Calculated properties

[PBEsol ΔSCF on HSE06 geometries] SiO2 on (1-100)-oriented SiC (4H polytype), Si atom (bonded to 4 O at 1.58 to 1.80 Å; 2.6 Å from the defect's centre; 3.8 Å into the amorphous SiO2 from the interface) at an O vacancy (charge +2; 5.4 Å into the amorphous SiO2 from the interface) in a stack (remark: atoms' shifts narrowly missed their lab check; one small model of the interface; a final state kept from drawing electrons into an empty level; the frozen core made Si's shifts 12% too large in test molecules): core-level Si 2p binding-energy shift (relative to the same atom without the defect) = 2.14 eV, initial-state part of the Si 2p shift (relative to the same atom without the defect) = 2.31 eV, final-state (screening) part of the Si 2p shift (relative to the same atom without the defect) = -0.17 eV